Calculations on tetragonal Zn₅SeS₄ in I4̄m2 with r²SCAN yield a highest principal lattice thermal conductivity (LTC) at 300 K from an r2SCAN phonon BTE calculation of 19.74 W/mK.